DFT results

[r2SCAN+rVV10] CdGa₄Sb₄S (Cm, No. 8): density = 5.45 g/cm³, energy above competing phases = 28 meV/atom, cohesive energy = 3.07 eV/atom
[DD-RSH-CAM] Mg3SeS2 (Cc): calculated band gap by DD-RSH-CAM = 5.08 eV
[AMSET without the carriers' screening of phonons (r2SCAN's bands fitted to HSE06's, with spin-orbit coupling)] Li₂SiS₃ (Cmc2₁, No. 36): mobility of holes at 600 K by AMSET = 4 cm²/(V s), peak power factor with holes at 600 K by AMSET = 6.3 μW/(cm K²), Seebeck coefficient with 10¹⁹ holes per cm³ at 600 K by AMSET = 505 μV/K, peak figure of merit with holes at 600 K for an assumed lattice = 0.32, mobility of holes at 600 K by AMSET along the second-best axis = 3 cm²/(V s), rate at which polar phonons scatter holes in the pure crystal at 600 K = 260.4 per ps
[r2SCAN+rVV10] CdI2-type FeCl₂, (112̄0) face: surface energy = 0.35 J/m2
[r2SCAN+rVV10] Ho₂InTe (Fm3̄m, No. 225): formation energy = -0.72 eV/atom
[r2SCAN+rVV10] InF3 (R-3c), (01-15) surface (remark: perhaps lowered by a distortion): surface energy = 0.73 J/m2
[r2SCAN] Ba₃Au₄Sn₄ (Immm, No. 71): formation energy = -0.70 eV/atom
[r2SCAN] Nb5Ge3C (P63/mcm), (0001) surface: work function = 3.70 eV
[Boltzmann equation in r2SCAN+U] TiGe₂O₆ (C2/c, No. 15): share of the lattice thermal conductivity that is tunnelling between modes at 300 K by the Boltzmann equation in r2SCAN+U = 15.16 %, ratio of the best direction's lattice thermal conductivity to the worst's at 300 K by the Boltzmann equation in r2SCAN+U = 1.96, lattice thermal conductivity in its worst direction at 300 K by the Boltzmann equation in r2SCAN+U = 2.27 W/(m K), mean width of the phonons, as a share of their frequency, at 300 K by the Boltzmann equation in r2SCAN+U = 2.89 %, mean lattice thermal conductivity at 300 K by the Boltzmann equation in r2SCAN+U = 3.09 W/(m K)
[r2SCAN] Zr₂₃S₃₂ (P1, No. 1): magnetic moment = 0.00 μB/atom
[r2SCAN] Sr₃Fe₂O₅ (Immm, No. 71): formation energy = -2.39 eV/atom
[r2SCAN+DMFT at 600 K with a fixed double counting, paramagnetic, from the conductivity under 0.5 eV] MnCo6Si (Amm2), double counting: fixed, bands: r2scan, kelvin: 600, wavelength: 5000: plasma energy of the conductivity under 0.5 eV by DMFT = 4.44 eV
[r2SCAN+rVV10] inverse spinel Zn₂SnO₄ (P4₁22, No. 91), temperature: 300: lattice thermal conductivity along c at 300 K by the Boltzmann equation in r2SCAN = 10.44 W/(m K)
[Ziman's formula (on r2SCAN's electron-phonon coupling, with PBEsol's spin-orbit correction)] ζ-Ta₄C₃: rise of the phonon-limited resistivity with temperature at 300 K in r2SCAN, with any correction for spin-orbit coupling = 0.418 % per K
[HSE06] ordered Mg₂.₅Zn₀.₅N₂ (Pmmn, No. 59): calculated band gap = 2.07 eV
[r2SCAN] CaMgAu (Pnma, No. 62): magnetic moment = 0.00 μB/atom
[r2SCAN+rVV10] HgSn₂As₂ (R3̄m, No. 166), (101̄1) face (remark: perhaps lowered by a distortion): surface energy = 0.50 J/m2
[Boltzmann equation in r2SCAN+rVV10] Hf₄PdC₃ (P6₃/mmc, No. 194), temperature: 300, grain: 20 (remark: without scattering by electrons; metallic, and in good metals electrons carry most of the heat; the lattice part leaves out scattering by electrons, so may be too high): mean lattice thermal conductivity at 300 K by the Boltzmann equation in r2SCAN = 7.72 W/(m K), lattice thermal conductivity in its worst direction at 300 K by the Boltzmann equation in r2SCAN = 3.72 W/(m K), ratio of the best direction's lattice thermal conductivity to the worst's at 300 K by the Boltzmann equation in r2SCAN = 2.61, mean lattice thermal conductivity in r2SCAN with dispersion forces at 300 K in grains of 20 nm = 3.44 W/(m K)
[a photodiode's simulation (drift-diffusion from r2SCAN and HSE06, with an input set by hand)] HgIn₂O₄ (Fd3̄m, No. 227), wavelength: 610, thickness: 2000, diameter: 50, bias: 3, gap: HSE06, bands: semilocal, hole mobility: 20 (remark: with an input set by hand): photodiode bandwidth = 9.06 GHz, quantum efficiency at 610 nm = 100 %, bandwidth-efficiency product = 9.06 GHz, saturation current density = 613.8 A/cm²
[r2SCAN+U] SrRuO₄ (I4₁/a, No. 88): bulk modulus = 73 GPa
[r2SCAN] CaFe2O4-type SrY₂O₄: lattice thermal conductivity in r2SCAN at 300 K in the best direction = 7.19 W/(m K)
[r2SCAN, for the best-conducting or the mean polarisation] Ta₂Ni₉Cu (C2/m, No. 12) (remark: above a zero of ε1 at 2.35 eV that is too damped to count): energy of the lowest plasmon for the best-conducting or the mean polarisation = 12.23 eV
[r2SCAN+D4] AlSiTe₃ (P3̄1m, No. 162): lattice thermal conductivity along a at 300 K by the Boltzmann equation in r2SCAN = 6.55 W/(m K), lattice thermal conductivity along b at 300 K by the Boltzmann equation in r2SCAN = 6.55 W/(m K), lattice thermal conductivity along c at 300 K by the Boltzmann equation in r2SCAN = 1.02 W/(m K), share of the heat-carrying phonons' scattering that is by four-phonon collisions at 300 K by the Boltzmann equation in r2SCAN = 7.1 %, free path beyond which half of the heat is carried at 300 K by the Boltzmann equation in r2SCAN = 56.4 nm, mean lattice thermal conductivity with one isotope of each element at 300 K by the Boltzmann equation in r2SCAN = 4.84 W/(m K)
[r2SCANh] DyAsO₄ (I4₁/amd, No. 141) (remark: 4f moments left out): magnetic moment = 0.00 μB/atom
[HSE06] Bi₂Se₃ (R3̄m, No. 166): mobility of electrons along the channel = 232 cm²/(V s), rate at which polar phonons scatter the channel's electrons = 45.1 per ps
[r2SCAN] ordered Hf₀.₅Zr₀.₅ (P6̄m2, No. 187), (112̄2) face: work function = 3.60 eV
[r2SCAN+U] GdYV₂O₈ (I4̄m2, No. 119): shear modulus = 51 GPa, Young's modulus = 135 GPa
[phonons alone in r2SCAN, at 300 K] ZrNb₄C₄ (I4/m, No. 87): mean free path of electrons at 300 K in r2SCAN, with any correction for spin-orbit coupling = 3.8 nm, phonon-limited resistivity at 300 K in r2SCAN, with any correction for spin-orbit coupling = 38.82 μΩ cm
[r2SCAN] Mg₃Ir₂P₂ (C2/m, No. 12): shear modulus = 41 GPa, Young's modulus = 106 GPa
[AMSET (on r2SCAN's bands)] Y₃ScS₆ (P2₁/m, No. 11): mobility of electrons in the photodiode = 24.0 cm²/(V s), mobility of holes in the photodiode = 28.3 cm²/(V s)
[Boltzmann transport with scattering in proportion to the density of states (r2SCAN's bands fitted to HSE06's, with spin-orbit coupling)] SiTeS (C2/m), temperature: 600, bands: hse06, doping: 19: Seebeck coefficient with 10¹⁹ electrons per cm³ at 600 K, with scattering in proportion to the density of states = -430 μV/K, Seebeck coefficient with 10¹⁹ holes per cm³ at 600 K, with scattering in proportion to the density of states = 464 μV/K
[HSE06, on the structure from r2SCAN] NaLaMgWO₆ (C2/m, No. 12): electronic permittivity in HSE06 = 3.88